| Crystal | Space group | System | Theory | Remark | Result |
|---|---|---|---|---|---|
| interstitial C at the coincidence interface of tetragonal MoSi2(110) with O-terminated α-quartz SiO2(0001) | - | 1.59 nm² of interface per solute atom, surface cell ratio 9:7, relative rotation 19°, residual SiO<sub>2</sub> strain 4.4% / 4% | DFT-r2SCAN | not checked against measurements; an idealized interface, with no sites tried inside the SiO2; the partner has distorted; the conductor would break within itself first; the fracture surfaces are metastable; the bare oxygen-rich face may have a lower form | free-surface segregation energy from an interstitial site in bulk MoSi2 (negative if bound) (solute on the MoSi2 fracture surface) -4.57 eV |
| monoclinic zirconium dioxide | P2<sub>1</sub>/c | magnesium–vacancy defect pair (Mg<sub>Zr</sub>–V<sub>O</sub>), charge -1, spin 1/2, on the O site with 3 Zr at a mean 2.09 Å, about C1 symmetry, nucleus: Zr with 7 O at 2.06 to 2.27 Å, 3.4 Å from the atom with the most spin | PBEsol on HSE06 geometries | hardly checked against measurements for such a metal; the orbital term is left out, and may be large; the isotropic part lacks core polarization | axial ⁹¹Zr hyperfine coupling b (A∥ = a + 2b) 0.50 MHz |
| bare RuAl(110) | - | ordered monolayer of the phosphonic acid C6H7O3P (R-PO(OH)2 → RPO3H* + ½ H2, R = phenyl), 3.99 molecules per nm², 2 per cell | rev-vdW-DF2 | r2SCAN+rVV10's magnetism here may be an artefact | mean number of bonds to the surface 2 per molecule; mean bond length from the molecule's O to the surface's Al 1.90 Å; mean bond length from the molecule's O to the surface's Ru 2.23 Å |
| anosovite-type tantalum(V) nitride | - | potassium dopant on a tantalum site (K<sub>Ta</sub>), site 8f (6 × N, mean bond length 2.09 Å) | DFT-r2SCAN | a lower state may be missing | unpaired electrons (charge -4) 0.0 |
| amorphous phase of In-Ga-Zn-O with 3:1:1 cation stoichiometry | - | O atom (bonded to 2 In and 1 Ga; 2.75 Å from the defect) at an O vacancy with one H 3.6 Å away (charge -1; as H on metal; the missing O was bonded to 3 In; the metals nearest to the vacant site are Ga at 1.7 Å, In at 1.7 Å, In at 2.3 Å, In at 3.1 Å and In at 3.1 Å) | DFT-r2SCAN | not checked against measurements; a learned potential made the glass; it may ionize in a larger cell; metals trap two of the electrons, and in HSE06 such forms are almost never as stable as charge +1; without the cell's charged background, about 0.2 eV higher per unit of positive charge; with the core hole its sign may differ | initial-state O 1s binding-energy shift (relative to its element's mean in the defect-free film) -0.05 eV; initial-state O 1s binding-energy shift (relative to the same atom without the defect) -0.02 eV |
| InGaZnO4 | P2/m | Mg on Zn's site next to interstitial F, with its cations ordered, net spin 2 μB at charge +1 and 1 μB at charge 0, in a metastable form at charge 0 | DFT-HSE06 | the same atoms are lower as another defect; the spin is unsure; the carrier changes its orbital on the way; from an extrapolated curve; such barriers missed their lab check, and real ones can be far lower | classical capture barrier from the configuration-coordinate curves (electron capture at charge +1) 0.19 eV; Marcus capture barrier (electron capture at charge +1) 0.29 eV; classical capture barrier from the configuration-coordinate curves (hole capture at charge 0) 0.13 eV; Marcus capture barrier (hole capture at charge 0) 0.14 eV |
| non-crystalline In-Zn oxide of metal composition In:Zn = 1:2 | - | Zn atom (neighbours O at 2.02, 2.06, 2.08 and 2.31 Å; H at 1.65 Å; nearest metal Zn at 3.02 Å; 1.65 Å from the defect) at interstitial H (charge -1; as H on metal; nearest metals Zn at 1.7 Å, Zn at 1.8 Å, In at 2.9 Å, Zn at 3.0 Å and Zn at 3.2 Å) | DFT-r2SCAN | not checked against measurements; a learned potential made the glass; usually not the lowest form at this charge; without the cell's charged background, about 0.2 eV higher per unit of positive charge; with the core hole its sign may differ | initial-state Zn 1s binding-energy shift (relative to its element's mean in the defect-free film) 0.17 eV; initial-state Zn 1s binding-energy shift (relative to the same atom without the defect) -0.24 eV |
| wurtzite zinc(II) oxide | - | copper–vacancy defect pair (Cu<sub>Zn</sub>–V<sub>O</sub>), total magnetic moment 0 μB for q = +1 and 1 μB for q = 0 | DD-r2SCAN | a lower electronic state was found; one charge is never the lowest (negative U); one vibration describes it poorly; from an extrapolated curve; such barriers missed their lab check, and real ones can be far lower | classical capture barrier from the configuration-coordinate curves (electron capture at charge +1) 0.11 eV; Marcus capture barrier (electron capture at charge +1) 0.17 eV; Marcus capture barrier (hole capture at charge 0) 0.04 eV |
| amorphous phase of In-Ga-Zn-O with 2:1:3 cation stoichiometry | - | O atom (bonded to 2 In and 2 Zn; 3.63 Å from the defect) at an O vacancy (charge 0; the missing O was bonded to 3 In and 1 Zn; nearest metals In at 1.7 Å, Zn at 1.9 Å, In at 2.5 Å, In at 2.6 Å and In at 3.2 Å) | DFT-r2SCAN | not checked against measurements; a learned potential made the glass; includes a lasting rearrangement of the glass; with the core hole its sign may differ | initial-state O 1s binding-energy shift (relative to its element's mean in the defect-free film) 0.00 eV; initial-state O 1s binding-energy shift (relative to the same atom without the defect) -0.16 eV |
| reaction Ir(MeCp)(cod)* → Ir(MeCp)* + cod* on Ir(211) precovered with 1.1 (MeCp) per nm² | - | 1.82 nm² cell, cod: 1,5-cyclooctadiene | r2SCAN+rVV10//rev-vdW-DF2 | the same calculation in rev-vdW-DF2 missed its lab check on clean surfaces' barriers; DFT didn't follow the whole path | energy of the transition state relative to the gas-phase reactant -3.60 eV |
| initially bare Si(111), with adatoms and rest atoms (2×2), after adsorbing 10.4 I per nm² | - | 1.53 nm² cell | r2SCAN+rVV10 | a rebuilt layer, which a real surface needn't reach; from a provisional projection | mean I-Si ICOHP (added I bonded to 1 Si) -5.22 eV; mean I-Si bond order ICOBI (added I bonded to 1 Si) 0.94 |
| breakdown of SiH(CH<sub>3</sub>)<sub>2</sub> already adsorbed on platinum (111) into SiHCH<sub>3</sub>* and CH<sub>3</sub>* | - | - | rev-vdW-DF2 | an earlier saddle may be higher; a reactant or product has no intact minimum; further bonds break past the saddle | Si-C distance in the transition state (breaking bond) 2.72 Å; magnitude of the transition state's imaginary frequency (rigid slab) 37 cm-1; net Bader charge on the adsorbate in the transition state 1.05 e; zero-point correction to the forward barrier -0.01 eV |
| Sr/Sn co-doped zinc-blende AlN (12.5% Sr and 12.5% Sn, as fractions of cation sites) | - | cell and ions relaxed to zero stress, single Al<sub>36</sub>Sr<sub>6</sub>Sn<sub>6</sub>N<sub>48</sub> SQS cell | DFT-PBEsol | the same calculation in HSE06 missed its lab check | theoretical band gap (counting any defect levels) 1.07 eV |
| amorphous phase of In-Ga-Zn-O with 3:2:1 cation stoichiometry | - | O atom (bonded to 3 In and 1 Ga at 1.98 to 2.32 Å), non-defective cell, melt-quench realization 7 | HSE06 on r2SCAN geometries | such values missed their lab check; a learned potential made the glass; the sign means little, as η is near 1 | quadrupole coupling C_Q of ¹⁷O -2.66 MHz |
| interstitial O near the Al<sub>2</sub>O<sub>3</sub>/GaAs(001) interface, the GaAs being Ga-terminated | - | 0.5 Å into the GaAs from interface 2, the lower cation-terminated (001) face of GaAs against Al2O3, bonded to 1 As + 1 Ga at charge 0, bonded to 1 Al + 2 Ga at charge -2 | HISS | one site in one model; a metastable level in HSE06; its depth differs with its charge; the same calculation in HSE06 missed its lab check | transition level above valence band of GaAs (-1/-2) 0.62 eV |
| hydroxylated monoclinic HfO<sub>2</sub> (-111) with terminal and bridging OH densities of 2.3 and 2.3 nm⁻² respectively | - | reaction O-H* + AlBr3 → O-AlBr2* + HBr (first ligand exchange), computational cell spanning 1.31 nm^2 | HSE06-D3(BJ)//r2SCAN+rVV10 | not checked against measurements; other bonds change too; that state lies past the path's highest saddle | adsorption energy before reaction (negative if bound) -3.60 eV |